compound	space group	system	functional	remark	m<sub>h</sub>* (harmonic average over directions) [m_0]
SnSiGeO<sub>6</sub>	P1	(010) in-plane biaxial strain of +1.6%	r2SCAN	doubtful	4.377
CsBi<sub>2</sub>NbSe<sub>6</sub>	C2/m	-	r2SCAN	doubtful	0.556